DFT results

AlMe3 adsorbed on bare Ge(100), with buckled dimers (p(2×2)), coverage 0.78 per nm², intact | r²SCAN+rVV10 (remark: at best metastable, as a reacted form is lower in r2SCAN+rVV10) | adsorption-induced deformation energy of the surface 0.51 eV | ΔE_def of the adsorbate 1.87 eV | interaction energy of the deformed adsorbate and surface -3.20 eV | non-local dispersion part of the adsorption energy -0.40 eV
Al7BN8 (Cm), ruthenium-for-boron substitution, an ordered alloy | r²SCAN with HSE06 band edges | lower end of the stable charge-state range -2 e
Sn-doped antipolar orthorhombic Pbca HfO2 with 12.5% of the cation sites occupied by Sn, stress-free, one quasi-random Hf28Sn4O64 cell | r²SCAN+rVV10 (remark: not checked against measurements) | relative energy with respect to the ferroelectric Pca2_1 phase -16.9 meV per formula unit
BH3 adsorbed on the Rh(111) surface | optB88-vdW//rev-vdW-DF2 (remark: the same calculation in rev-vdW-DF2 missed its lab check on binding energies) | Gibbs free energy change on adsorption (harmonic) at 200 °C and 10 Pa -1.30 eV | Gibbs free energy change on adsorption (harmonic) at 300 °C and 10 Pa -1.05 eV | Gibbs free energy change on adsorption (harmonic) at 400 °C and 10 Pa -0.80 eV